Computed values

crystal; case; functional; WF [eV]
epsilon-titanium hydride (101); 7.6 Å thin film; r²SCAN; 4.08